Calculated properties

Within r2SCAN, BaAg2Zn2 (P-1) is found to have a ρλ figure of merit along the worst transport axis of 25.8 ×10⁻¹⁶ Ω m².